Computed values

| crystal | symmetry | case | theory | remark | result |
|---|---|---|---|---|---|
| monoclinic CoLaN3 | C2/m, #12 | neutral F in an interstitial position (F_i), 30-atom simulation cell | DFT-HSE06 | doubtful: the cells may be in different spin or electronic states, so their differences needn't come from the stated change | theoretical largest eigenvalue gap in the neighborhood of the Fermi level 0.579 eV |
| tetragonal K2TeI4 | I4/mmm, #139 | Br on the I site (Br_I), 1 out of 16 | N12-SX | - | theoretical largest eigenvalue gap in the neighborhood of the Fermi level 2.396 eV; theoretical ε(lowest unoccupied) − ε(highest occupied) 2.396 eV |